{"formula": "tetragonal magnesium cadmium zinc selenide MgCdZn2Se4", "sg": "I-42m, tetragonal", "xc": "HSE06", "calculated energy band gap [eV]": 2.4}
{"formula": "orthorhombic lanthanum gallium oxide La3GaO6", "sg": "Cmc21, orthorhombic", "xc": "phonons at Γ and the response to a field (r2SCAN)", "static relative permittivity supplied to AMSET": 17.3, "effective phonon energy for polar optical scattering [meV]": 59}